C$_{15}$H$_9$NO$_3$ (space group P2$_1$)
functional: r2SCAN+rVV10
V/N: 10 Å³/atom

Au$_3$PtTi$_8$ (space group P4/mmm)
functional: r²SCAN
free-carrier plasma frequency: 3.53 eV
rms band velocity at the Fermi level: 4.29 ×10⁵ m/s
ρ$_{0λ}$ product: 18.0 ×10⁻¹⁶ Ω m²
minimum plasma energy ħω_p: 2.07 eV
highest plasma frequency ω$_p$ in any direction: 4.07 eV
ρλ product along the best axis: 13.8 ×10⁻¹⁶ Ω m²